Simulation summary

formula	space group	system	theory	remark	result
β-Si3N4(0001) with 6.0 NH2 and 6.0 NH per nm²	-	reaction N-H* + N-Sn(NMe2)3* → (N)2Sn(NMe2)2* + HNMe2 (later ligand exchange; following N-H* + Sn(NMe2)4 → N-Sn(NMe2)3* + HNMe2; the grafted Sn is bonded to one NH of the surface), 1.50 nm² cell	r2SCAN+rVV10	may be largely strain	post-reaction HOMO level of the slab relative to E_vac (any gaseous by-product removed) -4.37 eV; vacuum-referenced LUMO level of the slab after the step and desorption of any gaseous product -0.78 eV; shift in the cell's dipole toward the vacuum after the step and purge of any gaseous product, referenced to the pre-step surface -0.08 e Å
amorphous Hf0.5Zr0.5O2/amorphous SiO2 heterostructure	-	O atom (bonded to 3 Zr at 2.06 to 2.13 Å; 3.1 Å from the defect's centre; 5.5 Å into the amorphous Hf0.5Zr0.5O2 from the interface) at interstitial H (charge -2; spin moment 1 μB; 4.5 Å into the amorphous Hf0.5Zr0.5O2 from the interface) in a stack	PBEsol ΔSCF on HSE06 geometries	atoms' shifts narrowly missed their lab check; one small model of the interface; the mean of any spin-split line; includes a wider rearrangement of the stack	ΔBE(O 1s) vs. the interior mean of defect-free amorphous Hf0.5Zr0.5O2 -0.46 eV
gaseous SbMe2(OSiMe3)	-	name: dimethyl(trimethylsiloxo)antimony	PBE0-D3(BJ)//ωB97X-D3(BJ)	not checked against measurements	ionization energy without geometry relaxation 8.31 eV; AIE 7.87 eV
free sheet of graphene	-	one impact of a neutral 25 eV F atom, incident along the normal, aimed at a point 0.1 Å from the highest C atom, on a line that passes 0.10 Å from C at the top and 1.36 Å from C at the top, slab at 0 K, at the moment of the greatest force on the projectile	DFT (r2SCAN)	not checked against measurements; one trajectory, not a mean	system potential energy measured from that of the unperturbed target and the free projectile 14.19 eV
AbBcBbA BcCaCcB → AbBcBbA CaAbAaC interlayer slide in parallel bilayer WSi2N4	-	under 2 GPa of vertical compressive stress, atomic planes lettered upward, capitals mark anions	r2SCAN+rVV10	not checked against measurements	lattice constant (fixed at the monolayer value) 2.895 angstrom; change in the electrostatic potential step (top vacuum minus bottom vacuum) -384.8 mV; out-of-plane 2D switchable polarisation (magnitude of ΔPz/2) 1.704 pC/m; potential energy barrier for sliding one layer over the other 19.69 meV per unit cell; area-normalised energy barrier to interlayer sliding 2.713 meV Å⁻²; maximum interlayer shear stress 811 MPa
loss of one H atom from adsorbed CH3CNCH3 to the Co/Si-terminated CoSi2(110) surface, leaving CH3CNCH2* and H*	-	-	rev-vdW-DF2	-	C–H distance in the transition state, breaking bond 1.58 angstrom; ν_imag of the transition state (magnitude, slab frozen) 824 1/cm; net QTAIM charge on the adsorbate in the transition state -1.15 e; ΔE_ZPE‡ for the forward reaction -0.15 eV
aqueous-phase [Sn(C2H8NO)2(OH)2]2+	-	seesaw, singlet, ligand bound by 2 alcohol OH, protonated at amine N ×2 and coordinated alcohol O ×2; ligand, in any protonation state: ethanolamine	B3LYP-D4/C-PCM with 12 explicit outer waters	-	mean interatomic distance from Sn to the ligand's alcoholic OH 2.571 angstrom; average Sn–O(hydroxide) bond length 2.118 angstrom; H-bond count with outer waters (solute as donor) 7; number of H-bonds accepted by the solute from the outer waters 2
Si on As's site with added H near the interface of Al2O3 on As-terminated In0.5Ga0.5As(001)	-	3.8 Å inside the In0.5Ga0.5As from interface 1, where its top As-terminated (001) surface meets Al2O3	hybrid DFT (HSE06)	one site in one model; the passivant doesn't stay bonded at the defect; its depth differs with its charge	total spin magnetic moment (q = -2) 0.00 μB
4H-SiC	P63mc	vacancy-Mg pair (VSi–MgSi), at the h site of Si and the k site of Si, spin moment 2 μB in charge state -2 and 3 μB in charge state -3	DD-r2SCAN	the same atoms are lower as another defect; the spin is unsure; may be a broken-symmetry spin state; the pair isn't bound at some charges; such values missed their lab check	Franck–Condon energy EFC in final charge state -2, from the ground-state geometry of initial charge state -3 0.26 eV; S (q = -2, from the q = -3 geometry) 3.8; effective harmonic phonon energy of the q = -2 potential energy curve in the -2/-3 configuration coordinate diagram 55 meV; Franck–Condon energy EFC in final charge state -3, from the ground-state geometry of initial charge state -2 0.25 eV; S (q = -3, from the q = -2 geometry) 3.7; effective harmonic phonon energy of the q = -3 potential energy curve in the -2/-3 configuration coordinate diagram 54 meV
(0001)-cut slab of B4 (wurtzite, P63mc) ZnO with 6 cationic layers and vacuum on both sides	-	2×2 lateral cell, O²⁻-rich positive face and O²⁻-deficient negative face, 1 ions each per 36 Å² cell	r2SCAN+rVV10	not checked against measurements	avg. O bond length (O CN = 3, positive polar face) 1.98 angstrom; average Bader charge of O_3c on the P+ surface -1.18 e; avg. O bond length (O CN = 4, positive polar face) 1.99 angstrom; average Bader charge of O_4c on the P+ surface -1.26 e
sinoite (Si2N2O)	-	C-C pair (CN–CN), charge +2, atom: Si with 1 O at 1.58 Å, 1 N at 1.65 Å and 2 C at 1.75 to 1.94 Å, 1.8 Å from the defect	HSE06 ΔSCF on r2SCAN geometries	such values missed their lab check; the frozen core may make Si's shifts 10 to 20% too large	Si 2p core-level binding energy shift from the defect-free crystal 1.18 eV
gaseous CFBr2I	-	name: dibromofluoroiodomethane	binary-encounter-Bethe (BEB) theory on G0W0 levels//ωB97X-D3(BJ)	not checked against measurements	total electron impact ionisation cross-section at 12 eV 0.974 Å²; total electron impact ionisation cross-section at 15 eV 3.55 Å²; total electron impact ionisation cross-section at 20 eV 7.29 Å²; total electron impact ionisation cross-section at 30 eV 12.1 Å²; total electron impact ionisation cross-section at 50 eV 15.6 Å²; total electron impact ionisation cross-section at 70 eV 16.0 Å²
In2O3 in the amorphous phase	-	O atom (neighbours In at 2.04 Å (which has 4 O), In at 2.10 Å (5 O), In at 2.10 Å (6 O); 2.86 Å from the defect) at an O vacancy holding one H (charge +1; as H on metal; the missing O was bonded to 4 In; nearest metals In at 2.0 Å, In at 2.3 Å, In at 2.4 Å, In at 2.8 Å and In at 4.0 Å)	LAK ΔSCF on r2SCAN geometries	not checked against measurements; a learned potential made the glass; without the cell's charged background, about 0.2 eV higher per unit of positive charge	ΔEB(O 1s) with respect to the pristine-film O average -0.05 eV
Mg3CdTe4	P-43m	Au on the Cd site (AuCd), chemically ordered alloy	r2SCAN+rVV10	-	Au–Te nearest-neighbour bond length for charge 0 2.74 angstrom; off-center displacement of Au (charge state 0) 0.07 angstrom
TaB2	P6/mmm	Cl interstitial (Cl_i), HCl and H2 partial pressures of 1 bar each, compound formation neglected	r2SCAN+rVV10 on rescaled r2SCAN geometries	not checked against measurements; the real crystal is probably full of vacancies, unlike this ideal one; the small cell strains the interstitial, raising its energy	log₁₀ solubility of Cl (Cl/host atomic ratio) at 100 °C -168.1; log₁₀ solubility of Cl (Cl/host atomic ratio) at 400 °C -95.7; log₁₀ solubility of Cl (Cl/host atomic ratio) at 800 °C -62.0
monoclinic HfO2	-	vacancy-W pair (VHf–WHf), total magnetization (μB): 1 for q = -1, 0 for q = -2	DD-r2SCAN	one charge is never the lowest (negative U); such values missed their lab check	free-to-bound emission linewidth at 0 K (electron capture in charge state -1) 0.59 eV
amorphous 1:2:1 indium-gallium-zinc oxide	-	O atom (neighbours Ga at 1.85 Å (which has 4 O), Ga at 1.88 Å (4 O), Zn at 2.05 Å (5 O); 2.89 Å from the defect) at an O vacancy with one H 3.7 Å away (charge 0; as H on metal; the missing O was bonded to 1 In and 2 Ga; the metals nearest to the vacant site are In at 1.7 Å, Ga at 1.8 Å, In at 2.7 Å, Ga at 2.8 Å and Ga at 3.2 Å)	DFT (r2SCAN)	not checked against measurements; a learned potential made the glass; it may ionize in a larger cell; this form is never the stable one in HSE06	isotropic component of the ¹⁷O hyperfine tensor -98.0 MHz; ¹⁷O HFC tensor principal value of least magnitude -87.0 MHz; intermediate-magnitude principal value of the ¹⁷O hyperfine tensor -87.0 MHz; largest-magnitude principal component of the oxygen-17 hyperfine interaction -120 MHz
bare zinc-blende ZnS(110)	-	C atom (bonded to H and 2 C; one of 3 alike) of intact adsorbed pyridine, 0.82 nm⁻² coverage	r2SCAN ΔSCF on r2SCAN+rVV10 geometries	its lab check passed, but had no case like this; less sure, as electrons probably drifted into a level that the hole pulls down	EB(C 1s) (adsorbate-free surface E_vac = 0, calibrated to one experimental line) 290.81 eV
gaseous Ga(SiH3)2	-	name: bis(silyl)gallium	binary-encounter-Bethe (BEB) theory on G0W0 levels//ωB97X-D3(BJ)	not checked against measurements	total electron impact ionisation cross-section at 8 eV 0.157 Å²; total electron impact ionisation cross-section at 10 eV 0.713 Å²; total electron impact ionisation cross-section at 12 eV 1.48 Å²; total electron impact ionisation cross-section at 15 eV 3.65 Å²; total electron impact ionisation cross-section at 20 eV 7.11 Å²; total electron impact ionisation cross-section at 30 eV 11.2 Å²
AlN	-	vacancy-Ge pair (VN–GeAl), charge -3, spin 1/2, about Cs symmetry, nucleus: Al with 4 N at 1.83 to 2.02 Å, 2.77 Å from the atom with the most spin	PBEsol on HSE06 geometries	the sign means little, as η is near 1	²⁷Al quadrupolar coupling constant -8.46 MHz
amorphous In-Ga-Zn oxide (In:Ga:Zn = 1:3:6)	-	Ga atom (with a share of the trapped electrons; neighbours O at 1.88, 1.90 and 1.94 Å; nearest metal Zn at 2.53 Å; 1.61 Å from the defect) at an O vacancy (charge 0; the missing O was bonded to 1 Ga and 3 Zn; nearest metals Ga at 1.6 Å, Zn at 1.6 Å, Zn at 2.1 Å, Zn at 2.4 Å and Ga at 3.4 Å)	HSE06 ΔSCF on r2SCAN geometries	not checked against measurements; a learned potential made the glass	ΔEB(Ga 2p) with respect to the pristine-film Ga average -0.63 eV
SiBr2(CH3)2(ads) → SiBr2CH3(ads) + CH3(ads) on W(110)	-	-	r2SCAN+rVV10//rev-vdW-DF2	not checked against measurements	reaction energy with each species adsorbed separately -1.83 eV
vacancy-compensated Zn-doped Pca2₁ ZrO2, Zn on 3.12% of cation sites and vacancies on 1.56% of O sites	-	(111) film, biaxial strain ε = -2%, one Zr31ZnO63 quasirandom cell, lowest-lying unconstrained +P to −P path found, 32 f.u.	HSE06 on r2SCAN+rVV10 geometries	not checked against measurements	switching barrier Eb 17.0 meV per formula unit
layer of atomic hydrogen on the (100) surface of molybdenum	-	15.1 H atoms per nm²	RPBE on rescaled rev-vdW-DF2 geometries	the same calculation in rev-vdW-DF2 missed its lab check on pure metals	E_ads per H atom (reference ½ H2 gas, exothermic < 0) -0.47 eV